Simulation summary

formula  case  theory  remark  result
amorphous SiO2 with a methylated surface, used as a model of SiOCH, having 2.8 Si-CH3 and 1.4 OH per square nanometer  reaction O-H* + AsH3 → O-AsH2* + H2, 1.45 nm² cell, gas at 10 Pa  transition-state theory on HSE06-D3(BJ)//r2SCAN+rVV10  not checked against measurements; one patch of a glass that a learned potential made; the slab may have a lower form  log10[k_des(product) (s⁻¹)] at 250 °C 12.3
aqueous-phase ligand substitution step [Zr(OH)2(H2O)6]²⁺ + HF ⇄ [ZrF(OH)(H2O)6]²⁺ + H2O  -  LC-ωPBE-D3(BJ)/SMD//B3LYP-D4 with no outer waters  not checked against measurements, and ωB97M-V/SMD's mean absolute error on binding constants is 8.1 log units  log K at 25 °C 10.8
gaseous SeEt2  name: diethylselenium  ωB97X-D3(BJ)  -  Se–C distance (center to ligand) 1.944 Å; angle between two Se–C bonds 99 °
conversion of gaseous Nb((CH3)3CN)(N(CH3)2)3 and SiH4 into gaseous Nb((CH3)3CNH)(N(CH3)2)3(SiH3) via addition  -  transition-state theory with Eckart tunneling on ωB97M-V//ωB97X-D3(BJ)  not checked against measurements; may be far slower at low pressure  log10 k_HPL at 100 °C (k in cm³/molecule/s) -31.2; log10 k_HPL at 200 °C (k in cm³/molecule/s) -27.4; log10 k_HPL at 300 °C (k in cm³/molecule/s) -24.9; log10 k_HPL at 400 °C (k in cm³/molecule/s) -23.0